| Crystal | Space group | System | Functional | Remark | Vacuum work function [eV] |
|---|---|---|---|---|---|
| (110) PtAgCu₂ surface | P4/mmm, No. 123 | film thickness 5.9 Å | HSE | - | 4.7 |
| (001) NiAu₂Zn₂ surface | C2/m, No. 12 | film thickness 5.3 Å | vdW-DF2 | - | 4.8 |
| (110) VW₂GeSi₅ surface | I4mm, No. 107 | film thickness 6.8 Å | DFT-LDA | - | 4.4 |
| (110) Ti₂MoAl surface | P4/mmm, No. 123 | film thickness 13.7 Å | HSEsol+SOC | - | 4.7 |
| (111) Ti₃In surface | Pm3̄m, No. 221 | film thickness 11.9 Å | PBEsol+SOC | - | 4.4 |
| (100) Fe₃Co surface | P4/nmm, No. 129 | film thickness 7.0 Å | r²SCAN | - | 3.8 |
| (110) Ba₃Au surface | Cmcm, No. 63 | film thickness 12.6 Å | HSE | - | 2.4 |
| (110) WNi₃Zn₂ surface | P4/mmm, No. 123 | film thickness 3.8 Å | HSE12s | - | 4.2 |
| (110) Sc₃Ru₂Ni surface | P4/mmm, No. 123 | film thickness 6.7 Å | HSE | - | 4.1 |
| Fe₂Ir₅Ni₂ | - | thin (001)-oriented layer, about 11 Å thick, orientation given in the ordered crystal's axes, with manganese in place of the outermost iron | vdW-DF-C09 | - | 4.8 |
| Hf₃Zr₂S₂Se₈ | - | P_Se defect (site 4 of 8) in a sheet, dopant: P, 12.5% | EV93 | doubtful | 5.6 |
| ScZrS | P4/nmm | (100) surface, 9.0 Å film | HSE | - | 3.2 |
| Sc4Pd2Ag | R-3m | (0001) surface, 7.4 Å film | r²SCAN | - | 2.8 |
| MgSc4Ag | - | (101) film, about 13 Å thick, with Y for the outermost Sc | vdW-DF-C09 | - | 2.5 |
| (112̄0) MgSc₂Se surface | R3̄m, No. 166 | film thickness 7.2 Å | r2SCAN+D3(BJ)-ATM | - | 3.2 |
| (100) CaZn₂GaAl surface | I4̄m2, No. 119 | film thickness 6.1 Å | DFT-LDA | - | 3.5 |